Calculated properties

1. reactant complex (RC) of the protolysis CuCl(g) + CH3CH2OH(g) → Cu(CH3CH2O)(g) + HCl(g), spin singlet: ωB97X-D3(BJ) length of the Cu–Cl bond that is cleaved in the reaction 2.09 Å, Cu-Cl Mayer bond order (bond broken by the reaction) 0.96, length of the H–O bond that is cleaved in the reaction 0.96 Å, H-O Mayer bond order (bond broken by the reaction) 0.95, d(Cu–O) for the bond formed by the reaction 1.96 Å, Mayer bond order of the new Cu–O bond made by the reaction 0.35
2. bond-breaking attack by aqueous F⁻, with NH4⁺ present, on the Si–O bond of the low-k SiOCH model cluster Si(CH3)(OH)2–OSi(OH)3, explicit solvation by 3 extra waters, 1 molar etchant in preassociated form, associative channel: ωB97M-V/C-PCM//B3LYP-D4 (remark: this method missed its lab check) G_rel of the reactant complex (RC) at 25 °C, with the infinitely separated reactants set to zero -1.5 kJ/mol, G(TS1) − G(separated reactants) for Si–F formation at 25 °C 48.9 kJ/mol, ΔG of the adduct intermediate with respect to the separate reactants at 25 °C 33.9 kJ/mol, relative free energy of TS2 at 25 °C (Si-O cleavage, separated reactants taken as zero) 57.8 kJ/mol, G_rel of the product complex (25 °C, reference: infinitely separated reactants) 29.7 kJ/mol
3. reaction Sc(MeCp)3* → Sc(cyclo[C(CH2)CHCHCHCH])(MeCp)2* + H* on Al/Sc-terminated Al3Sc(111) precovered with 2.0 (MeCp) per nm², in-plane cell area 2.03 nm²: optB88-vdW//rev-vdW-DF2 (remark: the same calculation in rev-vdW-DF2 missed its lab check on clean surfaces' barriers; the surface itself rearranges) energy barrier for the surface reaction from the adsorbed initial state 1.00 eV, ΔE_TS relative to the clean surface (gas-phase reference for both) 0.14 eV
4. 2H-WSe2 (P63/mmc) with S on 6.25% of the Se sites (2.0×10²¹ cm⁻³), bulk layered crystal, periodic array of neutral dopants, at the undoped r2SCAN+rVV10 lattice, no spin-orbit coupling: LAK on r²SCAN+rVV10 geometries (remark: the same calculation in HSE06 missed its lab check) theoretical shift in bandgap energy from the undoped to the doped crystal (host-like band edges) -0.003 eV